Simulation summary

According to r²SCAN on r²SCAN+rVV10 geometries, a surface Cu atom (bonded to 9 Cu, and to F of the adsorbate; level with the adsorbate-free surface's top heavy atom; one of 7 alike) beside reacted BrF3 (split into Br (on Cu) and 3 × F (on Cu)) on bare Cu(111) slab (coverage 1.14 per nm²) (remark: other products may be lower) has a Bader charge of Cu (ground state) of 0.19 e, a Bader charge of Cu (with the core hole, counting its charge) of 0.68 e and a range of the initial-state Cu 2p3/2 shifts over the like atoms (highest less lowest) of 0.08 eV.